Re (space group P63/mmc), free-standing 1.91 nm thick (10-10) film, 16 atomic layers, both faces Re-terminated and cut 0.80 Å above the next layer, 300 K, current along [1-210]; RPBE on rescaled r2SCAN geometries (remark: not checked against measurements); width-normalized ballistic conductance 24.9 G₀/nm; ballistic conductance per unit cross-sectional area 1.00 ×10¹⁵ S/m²; Sharvin conductance per unit area relative to the bulk value 0.911; CRTA conductivity divided by the bulk value at identical τ 0.734
orthorhombic zirconium disilicide (space group #63), free-standing 1.91 nm thick (110) film, 32 atomic layers, both faces Si-terminated and cut 0.37 Å above the next Si layer, 300 K, current along [001]; RPBE on rescaled r2SCAN geometries (remark: not checked against measurements); width-normalized ballistic conductance 5.59 G₀/nm; ballistic conductance per unit cross-sectional area 0.226 ×10¹⁵ S/m²; Sharvin conductance per unit area relative to the bulk value 0.592; CRTA conductivity divided by the bulk value at identical τ 0.316
tetragonal niobium arsenide (space group #109), free-standing 0.69 nm thick (100) film, 4 atomic layers, with 2.4 F atoms/nm² adsorbed in an ordered layer on the top face, 300 K, current along [001]; RPBE on rescaled r2SCAN geometries (remark: not checked against measurements; a slightly lower magnetic state may exist); width-normalized ballistic conductance 1.75 G₀/nm; ballistic conductance per unit cross-sectional area 0.193 ×10¹⁵ S/m²; Sharvin conductance per unit area relative to the bulk value 8.74; CRTA conductivity divided by the bulk value at identical τ 6.89
hexagonal tantalum nitride (space group #187), free-standing 1.3 nm thick (0001) film, 9 atomic layers, both faces Ta-terminated, with 6.7 O atoms/nm² adsorbed in an ordered layer on the top face, 300 K, current along [11-20]; r²SCAN (remark: not checked against measurements; a slightly lower magnetic state may exist); width-normalized ballistic conductance 8.04 G₀/nm; ballistic conductance per unit cross-sectional area 0.480 ×10¹⁵ S/m²; Sharvin conductance per unit area relative to the bulk value 13.4; CRTA conductivity divided by the bulk value at identical τ 12.5
orthorhombic titanium disilicide (space group #63), free-standing 2.25 nm thick (010) film, 16 atomic layers, both faces Si-terminated and cut 1.99 Å above the next Ti layer, 300 K, current along [001]; r²SCAN (remark: not checked against measurements); width-normalized ballistic conductance 13.7 G₀/nm; ballistic conductance per unit cross-sectional area 0.470 ×10¹⁵ S/m²; Sharvin conductance per unit area relative to the bulk value 1.25; CRTA conductivity divided by the bulk value at identical τ 1.16
ScAl (space group Pm-3m), free-standing 1.91 nm thick (110) film, 8 atomic layers, 300 K, current along [1-10]; RPBE on rescaled r2SCAN geometries (remark: not checked against measurements); Sharvin conductance per unit width with E$_{F}$ shifted by -0.2 eV 8.83 G₀/nm; Sharvin conductance per unit width with E$_{F}$ shifted by -0.1 eV 9.28 G₀/nm; Sharvin conductance per unit width with E$_{F}$ shifted by +0.1 eV 9.17 G₀/nm; Sharvin conductance per unit width with E$_{F}$ shifted by +0.2 eV 10.6 G₀/nm
CuAl2 (space group I4/mcm), free-standing 1.1 nm thick (100) film, 11 atomic layers, both faces Al-terminated and cut 1.09 Å above the next Al layer, with 3.5 H atoms/nm² adsorbed in an ordered layer on the top face, 300 K, current along [001]; RPBE on rescaled r2SCAN geometries (remark: not checked against measurements; partly reconstructed from the ideal cut); width-normalized ballistic conductance 11.7 G₀/nm; ballistic conductance per unit cross-sectional area 0.808 ×10¹⁵ S/m²; Sharvin conductance per unit area relative to the bulk value 0.716; CRTA conductivity divided by the bulk value at identical τ 0.543; ballistic conductance relative to the clean film along the same crystal direction 0.808
OsAl (space group Pm-3m), free-standing 0.43 nm thick (111) film, 5 atomic layers, both faces Al-terminated, 300 K, current along [10-1]; r²SCAN (remark: not checked against measurements; magnetic here, unlike the bulk, perhaps spuriously; functionals differ widely on its moments); width-normalized ballistic conductance 5.38 G₀/nm; ballistic conductance per unit cross-sectional area 0.963 ×10¹⁵ S/m²; Sharvin conductance per unit area relative to the bulk value 0.709; CRTA conductivity divided by the bulk value at identical τ 0.435; G↑/(G↑ + G↓) in the ballistic limit (↑ = majority spin) 44 %
tetragonal tantalum phosphide (space group #109), free-standing 1.14 nm thick (001) film, 8 atomic layers, unlike faces with the top one Ta-terminated, with 9 N atoms/nm² adsorbed in an ordered layer on the top face, 300 K, current along the less conductive in-plane <100> axis; r²SCAN (remark: not checked against measurements); Sharvin conductance per unit width with E$_{F}$ shifted by -0.2 eV 7.11 G₀/nm; Sharvin conductance per unit width with E$_{F}$ shifted by -0.1 eV 6.36 G₀/nm; Sharvin conductance per unit width with E$_{F}$ shifted by +0.1 eV 3.54 G₀/nm; Sharvin conductance per unit width with E$_{F}$ shifted by +0.2 eV 2.90 G₀/nm
cubic tantalum carbide (space group #225), free-standing 2.9 nm thick (100) film, 13 atomic layers, 300 K, current along [001]; r²SCAN (remark: not checked against measurements); width-normalized ballistic conductance 33.8 G₀/nm; ballistic conductance per unit cross-sectional area 0.903 ×10¹⁵ S/m²; Sharvin conductance per unit area relative to the bulk value 0.959; CRTA conductivity divided by the bulk value at identical τ 0.884
Os2Al3 (space group I4/mmm), free-standing 0.44 nm thick (110) film, 2 atomic layers, 300 K, current along [1-10]; PBEsol + non-self-consistent spin-orbit coupling on rescaled r2SCAN geometries (remark: not checked against measurements); width-normalized ballistic conductance 2.25 G₀/nm; ballistic conductance per unit cross-sectional area 0.396 ×10¹⁵ S/m²; Sharvin conductance per unit area relative to the bulk value 0.715; CRTA conductivity divided by the bulk value at identical τ 0.284
hexagonal Al$_{3}$Ir (space group #194), free-standing 1.49 nm thick (11-20) film, 7 atomic layers, 300 K, current along [0001]; RPBE on rescaled r2SCAN geometries (remark: not checked against measurements); Sharvin conductance per unit width with E$_{F}$ shifted by -0.2 eV 4.25 G₀/nm; Sharvin conductance per unit width with E$_{F}$ shifted by -0.1 eV 4.14 G₀/nm; Sharvin conductance per unit width with E$_{F}$ shifted by +0.1 eV 4.16 G₀/nm; Sharvin conductance per unit width with E$_{F}$ shifted by +0.2 eV 4.53 G₀/nm
cubic rhodium aluminide (space group #221), free-standing 5.05 nm thick (110) film, 24 atomic layers, 300 K, current along [001]; r²SCAN (remark: not checked against measurements); Sharvin conductance per unit width with E$_{F}$ shifted by -0.2 eV 27.0 G₀/nm; Sharvin conductance per unit width with E$_{F}$ shifted by -0.1 eV 29.0 G₀/nm; Sharvin conductance per unit width with E$_{F}$ shifted by +0.1 eV 33.2 G₀/nm; Sharvin conductance per unit width with E$_{F}$ shifted by +0.2 eV 38.3 G₀/nm
cubic platinum dialuminide (space group #225), free-standing 0.42 nm thick (110) film, 2 atomic layers, 300 K, current along [001]; RPBE on rescaled r2SCAN geometries (remark: not checked against measurements); Sharvin conductance per unit width with E$_{F}$ shifted by -0.2 eV 4.86 G₀/nm; Sharvin conductance per unit width with E$_{F}$ shifted by -0.1 eV 5.02 G₀/nm; Sharvin conductance per unit width with E$_{F}$ shifted by +0.1 eV 5.64 G₀/nm; Sharvin conductance per unit width with E$_{F}$ shifted by +0.2 eV 4.65 G₀/nm
cubic hafnium nitride (space group #225), free-standing 0.23 nm thick (100) film, 1 atomic layer, 300 K, current along [001]; RPBE on rescaled r2SCAN geometries (remark: not checked against measurements; functionals differ widely on its moments); width-normalized ballistic conductance 3.08 G₀/nm; ballistic conductance per unit cross-sectional area 1.05 ×10¹⁵ S/m²; Sharvin conductance per unit area relative to the bulk value 1.00; CRTA conductivity divided by the bulk value at identical τ 0.501; G↑/(G↑ + G↓) in the ballistic limit (↑ = majority spin) 64 %
Pt2Si (space group I4/mmm), free-standing 1.32 nm thick (101) film, 12 atomic layers, both faces Pt-terminated and cut 0.82 Å above the next Si layer, 300 K, current along [010]; r²SCAN (remark: not checked against measurements); Sharvin conductance per unit width with E$_{F}$ shifted by -0.2 eV 6.60 G₀/nm; Sharvin conductance per unit width with E$_{F}$ shifted by -0.1 eV 6.31 G₀/nm; Sharvin conductance per unit width with E$_{F}$ shifted by +0.1 eV 8.09 G₀/nm; Sharvin conductance per unit width with E$_{F}$ shifted by +0.2 eV 8.29 G₀/nm
cubic copper (space group #225), free-standing 1.14 nm thick (110) film, 9 atomic layers, with 5.5 H atoms/nm² adsorbed in an ordered layer on the top face, 300 K, current along [001]; RPBE on rescaled r2SCAN geometries (remark: not checked against measurements); width-normalized ballistic conductance 10.7 G₀/nm; ballistic conductance per unit cross-sectional area 0.707 ×10¹⁵ S/m²; Sharvin conductance per unit area relative to the bulk value 0.673; CRTA conductivity divided by the bulk value at identical τ 0.503; ballistic conductance relative to the clean film along the same crystal direction 0.791
cubic gold (space group #225), free-standing 1.19 nm thick (111) film, 5 atomic layers, with 6.8 F atoms/nm² adsorbed in an ordered layer on the top face, 300 K, current along [1-21]; RPBE on rescaled r2SCAN geometries (remark: not checked against measurements); Sharvin conductance per unit width with E$_{F}$ shifted by -0.2 eV 10.5 G₀/nm; Sharvin conductance per unit width with E$_{F}$ shifted by -0.1 eV 10.8 G₀/nm; Sharvin conductance per unit width with E$_{F}$ shifted by +0.1 eV 11.4 G₀/nm; Sharvin conductance per unit width with E$_{F}$ shifted by +0.2 eV 11.2 G₀/nm
hexagonal tungsten carbide (space group #187), free-standing 1.28 nm thick (0001) film, 9 atomic layers, both faces W-terminated, with 6.8 Cl atoms/nm² adsorbed in an ordered layer on the top face, 300 K, current along [1-100]; RPBE on rescaled r2SCAN geometries (remark: not checked against measurements; the adsorbed atoms are so close that they probably repel and overlap); width-normalized ballistic conductance 5.98 G₀/nm; ballistic conductance per unit cross-sectional area 0.360 ×10¹⁵ S/m²; Sharvin conductance per unit area relative to the bulk value 1.31; CRTA conductivity divided by the bulk value at identical τ 1.06; ballistic conductance relative to the clean film along the same crystal direction 0.899
tetragonal titanium aluminide (space group #123), free-standing 1.83 nm thick (110) film, indices of the four-atom cell, 13 atomic layers, both faces Al-terminated, 300 K, current along [1-10]; RPBE on rescaled r2SCAN geometries (remark: not checked against measurements; functionals differ widely on its moments); Sharvin conductance per unit width with E$_{F}$ shifted by -0.2 eV 16.9 G₀/nm; Sharvin conductance per unit width with E$_{F}$ shifted by -0.1 eV 16.3 G₀/nm; Sharvin conductance per unit width with E$_{F}$ shifted by +0.1 eV 16.8 G₀/nm; Sharvin conductance per unit width with E$_{F}$ shifted by +0.2 eV 16.3 G₀/nm
cubic triniobium aluminide (space group #223), free-standing 0.2 nm thick (100) film, 1 atomic layer, both faces Al/Nb-terminated, 300 K, current along the less conductive in-plane <100> axis; r²SCAN (remark: not checked against measurements; magnetic here, unlike the bulk, perhaps spuriously; functionals differ widely on its moments; another spin state competes); Sharvin conductance per unit width with E$_{F}$ shifted by -0.2 eV 0.830 G₀/nm; Sharvin conductance per unit width with E$_{F}$ shifted by -0.1 eV 1.62 G₀/nm; Sharvin conductance per unit width with E$_{F}$ shifted by +0.1 eV 2.88 G₀/nm; Sharvin conductance per unit width with E$_{F}$ shifted by +0.2 eV 3.72 G₀/nm
cubic platinum (space group #225), free-standing 1.13 nm thick (111) film, 5 atomic layers, with 7.5 N atoms/nm² adsorbed in an ordered layer on the top face, 300 K, current along [10-1]; PBEsol + non-self-consistent spin-orbit coupling (remark: not checked against measurements); width-normalized ballistic conductance 15.6 G₀/nm; ballistic conductance per unit cross-sectional area 1.07 ×10¹⁵ S/m²; Sharvin conductance per unit area relative to the bulk value 0.608; CRTA conductivity divided by the bulk value at identical τ 0.416; ballistic conductance relative to the clean film along the same crystal direction 0.684
Pd2Al3 (space group P-3m1), free-standing 3.1 nm thick (0001) film, 30 atomic layers, both faces Al-terminated and cut 1.02 Å above the next Pd layer, 300 K, current along [1-100]; PBEsol on rescaled r2SCAN geometries (remark: not checked against measurements); Sharvin conductance per unit width with E$_{F}$ shifted by -0.2 eV 22.7 G₀/nm; Sharvin conductance per unit width with E$_{F}$ shifted by -0.1 eV 22.9 G₀/nm; Sharvin conductance per unit width with E$_{F}$ shifted by +0.1 eV 20.2 G₀/nm; Sharvin conductance per unit width with E$_{F}$ shifted by +0.2 eV 20.4 G₀/nm
Ru2Al3 (space group I4/mmm), free-standing 0.66 nm thick (101) film, 11 atomic layers, both faces Al-terminated and cut 0.58 Å above the next Al layer, 300 K, current along [1-1-1]; RPBE on rescaled r2SCAN geometries (remark: not checked against measurements); Sharvin conductance per unit width with E$_{F}$ shifted by -0.2 eV 3.66 G₀/nm; Sharvin conductance per unit width with E$_{F}$ shifted by -0.1 eV 3.46 G₀/nm; Sharvin conductance per unit width with E$_{F}$ shifted by +0.1 eV 2.92 G₀/nm; Sharvin conductance per unit width with E$_{F}$ shifted by +0.2 eV 2.75 G₀/nm
hexagonal osmium (space group #194), free-standing 1.08 nm thick (0001) film, 5 atomic layers, with 7.7 N atoms/nm² adsorbed in an ordered layer on the top face, 300 K, current along [11-20]; PBEsol + non-self-consistent spin-orbit coupling on rescaled r2SCAN geometries (remark: not checked against measurements); width-normalized ballistic conductance 14.2 G₀/nm; ballistic conductance per unit cross-sectional area 1.02 ×10¹⁵ S/m²; Sharvin conductance per unit area relative to the bulk value 0.904; CRTA conductivity divided by the bulk value at identical τ 0.565; ballistic conductance relative to the clean film along the same crystal direction 0.677